Computed values

- PbMg2S2Se in Cmc21: HSE06 hybrid DFT calculated smallest direct gap 2.771 eV